## titanium-doped tetragonal-phase ZrO$_2$ (P42/nmc), doping level 12.5% of cation sites, Zr$_{28}$Ti$_4$O$_{64}$ SQS supercell, one configuration, matched to the polar phase's (111) plane at -2% biaxial strain, own lowest-energy orientation
DFT (PBEsol) results
remark: the same calculation in r2SCAN+rVV10 missed its lab check; the tetragonal cell is distorted, and is tetragonal only on average
tr(ε^S)/3 (static, relative): 50.3
static permittivity normal to the film at fixed strain, with its fourfold axis at about 55° to the film's normal: 52.7
lowest eigenvalue of the clamped static dielectric tensor: 21.6
intermediate principal clamped static permittivity ε^S: 55.3
maximum principal static dielectric constant, strain-clamped: 74.0

## amorphous SiO$_2$ surface with 4.1 OH groups per nm², loss peak (mostly the O-H stretch of hydrogen-bonded OH bonded to Si) in the infrared difference spectrum (after less before, reacting groups only, field normal to the surface, 20 cm-1 line width) of the step O-H* + Si(nPr)(OMe)3 → O-Si(nPr)(OMe)2* + MeOH, 1.5 nm² per periodic cell
r2SCAN+rVV10 results
remark: not checked against measurements; one small patch, and a learned potential made the glass; the product may have lower forms
IR int. loss (normalized per cell, height-matched single line): 12 km/mol

## N vacancy near the interface of SiO$_2$ on the polar faces of GaN, interface 1: Ga-polar GaN(0001) against SiO$_2$, site 3.9 Å into GaN with 4 Ga neighbours
HISS results
remark: one site in one model; a metastable level in HSE06; the same calculation in HSE06 missed its lab check
ε(+2/+1) − E$_{VBM}$, GaN: 0.86 eV

## the gas-phase reaction MgI2 + H2O → MgI(OH) + HI
PBE0-D3(BJ) results
remark: not checked against measurements
ΔH$_{rxn}$ at 298 K: 86.9 kJ/mol
entropy change of the reaction at 298 K and 1 bar: 17 J/(mol K)

## wurtzite aluminium nitride [#186], Ga atom occupying an Al lattice site neighboring an O atom occupying a N lattice site, charge -1, atom: Al with 1 O at 1.76 Å and 3 N at 1.87 to 1.89 Å, 1.8 Å from the defect
PBEsol ΔSCF on r2SCAN geometries results
remark: such values missed their lab check, which had only other elements
Al 2p XPS chemical shift relative to the defect-free host: -0.28 eV

## wurtzite GaN doped with 41.7% La on the cation sites, zero stress, single Ga$_{28}$La$_{20}$N$_{48}$ SQS, monodomain state
r2SCAN+rVV10 results
e33 (clamped-ion): -0.96 C m⁻²
internal-strain term of e33: 2.22 C m⁻²
unrelaxed-ion elastic constant C33: 281 GPa

## InGaZnO$_4$ in the amorphous state, O atom (bonded to 1 In, 1 Ga and 1 Zn; 1.58 Å from the defect) at interstitial H (charge -1; as a hydroxyl; nearest metals Zn at 2.2 Å, Ga at 2.2 Å, Ga at 2.6 Å, Zn at 2.8 Å and In at 3.1 Å)
HSE06 on r2SCAN geometries results
remark: such values missed their lab check; a learned potential made the glass; metals trap two of the electrons, and in HSE06 such forms are almost never as stable as charge +1; includes a lasting rearrangement of the glass
NQCC C_Q for ¹⁷O: 4.28 MHz

## gas-phase dissociation MoMeCl2⁻ → MoMeCl⁻ + Cl
ωB97M-V//ωB97X-D3(BJ) results
remark: not checked against measurements
energy of dissociation at 0 K: 4.72 eV